- YRh2Sn [I4/mmm, No. 139], (100) surface plane, 4.5 Å thick layer: GGA-PBEsol E_vac − E_F 3.6 eV
- Mg5VO6 [C2/m, No. 12], (010) surface plane, 9.0 Å thick layer: r²SCAN γ_surf 2.3 J m⁻²
- Sc3Ti2TaN6 [C2/m, No. 12], vanadium-for-Ti substitution, 1/6 substitution: HSE12 (remark: doubtful) largest atomic spin magnetic moment 1.921 μ_B
- Ga6AlN7 [I-4m2, No. 119], C_N center (site 2 of 4), x_C = 14.3%: DFT-LDA (remark: doubtful) net spin magnetisation per cell 0.429 μ_B, largest atomic spin magnetic moment 0.228 μ_B
- A-type Y2O3, As_O center (4-fold site), x_As = 11.1%: r²SCAN unit-cell parameter a 3.879 Å, length of lattice vector c 6.111 Å, average of the 4 shortest interatomic distances from the doping site 2.769 Å, per-atom volume change ΔV/V_0 17.68 %
- Sr2ZnIn2 [C2/m, No. 12], V_Sr[0] center (8-fold site), supercell size: 30 atoms, reference: pure elements: HSE (remark: doubtful: it includes the strain energy of another functional's geometry) formation enthalpy 2.2 eV
- CoAu3Cu2Sn6 [C2/m, No. 12]: r²SCAN+rVV10 atomic volume 20 Å3/atom
- pyrite-type SnN2, (001) surface plane, 10.2 Å thick layer: GGA-PBEsol γ_surf 1.5 J m⁻²